Crystal	Theory	Result
TeO₃(01-12) grown on MgPdF₆(01-12)	r2SCAN+rVV10 with HSE06 band edges	valence band offset (TeO₃ relative to MgPdF₆) 0.216 eV; conduction band offset (TeO₃ relative to MgPdF₆) -0.874 eV
Cu₂WS₄(001) grown on Ta₃N₅(110)	r2SCAN+rVV10 with HSE06 band edges	valence band offset (Cu₂WS₄ relative to Ta₃N₅) -0.654 eV; conduction band offset (Cu₂WS₄ relative to Ta₃N₅) -0.587 eV
Cmcm MgTi2O5(001) on P-3m1 ZrS2(0001)	r2SCAN+rVV10 with HSE06 band edges	valence band offset (MgTi₂O₅ relative to ZrS₂) 0.409 eV; conduction band offset (MgTi₂O₅ relative to ZrS₂) 3.19 eV
MgAl₂O₄(100) grown on ZnGa₂Se₄(100)	r2SCAN+rVV10 with HSE06 band edges	valence band offset (MgAl₂O₄ relative to ZnGa₂Se₄) -2.84 eV; conduction band offset (MgAl₂O₄ relative to ZnGa₂Se₄) 2.00 eV
hexagonal CdS(11-20) grown on Si₂CN₄(100)	r2SCAN+rVV10 with HSE06 band edges	valence band offset (CdS relative to Si₂CN₄) 0.745 eV; conduction band offset (CdS relative to Si₂CN₄) -2.83 eV
P-4m2 Ga2AsP(112) [zincblende (110)] on I-42d CuInS2(110), fit 2	r2SCAN+rVV10 with HSE06 band edges	valence band offset (Ga₂AsP relative to CuInS₂) 0.386 eV; conduction band offset (Ga₂AsP relative to CuInS₂) 0.957 eV
Sr₂NI(10-14) grown on CuInSe₂(110), lattice match 2	r2SCAN+rVV10 with HSE06 band edges	valence band offset (Sr₂NI relative to CuInSe₂) -0.597 eV; conduction band offset (Sr₂NI relative to CuInSe₂) 1.46 eV
RuAs₂(101) grown on BaO(100)	r2SCAN+rVV10 with HSE06 band edges	valence band offset (RuAs₂ relative to BaO) 1.92 eV; conduction band offset (RuAs₂ relative to BaO) -0.312 eV
Cu₂SiS₃(010) grown on InSb(110)	r2SCAN+rVV10 with HSE06 band edges	valence band offset (Cu₂SiS₃ relative to InSb) -0.572 eV; conduction band offset (Cu₂SiS₃ relative to InSb) 1.85 eV
rhombohedral LaAlO₃(0001) grown on AgScO₂(0001)	r2SCAN+rVV10 with HSE06 band edges	valence band offset (LaAlO₃ relative to AgScO₂) -1.08 eV; conduction band offset (LaAlO₃ relative to AgScO₂) 0.643 eV
Bi₂TeO₆(010) grown on MgSe(100)	r2SCAN+rVV10 with HSE06 band edges	valence band offset (Bi₂TeO₆ relative to MgSe) -1.46 eV; conduction band offset (Bi₂TeO₆ relative to MgSe) -1.03 eV
LiCl(100) grown on Si(100)	r2SCAN+rVV10 with HSE06 band edges	valence band offset (LiCl relative to Si) -3.64 eV; conduction band offset (LiCl relative to Si) 3.14 eV
ScVO₄(110) grown on LuVO₄(110), lattice match 2	r2SCAN+rVV10 with HSE06 band edges	valence band offset (ScVO₄ relative to LuVO₄) 0.211 eV; conduction band offset (ScVO₄ relative to LuVO₄) -0.0711 eV
P63/mmc GaS(0001) on Pnma SnS(100)	r2SCAN+rVV10 with HSE06 band edges	valence band offset (GaS relative to SnS) -1.34 eV; conduction band offset (GaS relative to SnS) -0.288 eV
Cs₂HgO₂(101) grown on GaAs(100), lattice match 2	r2SCAN+rVV10 with HSE06 band edges	valence band offset (Cs₂HgO₂ relative to GaAs) -1.26 eV; conduction band offset (Cs₂HgO₂ relative to GaAs) 0.842 eV
Bi₂O₂Se(103) grown on ZnSe(110)	r2SCAN+rVV10 with HSE06 band edges	valence band offset (Bi₂O₂Se relative to ZnSe) -0.00515 eV; conduction band offset (Bi₂O₂Se relative to ZnSe) -1.40 eV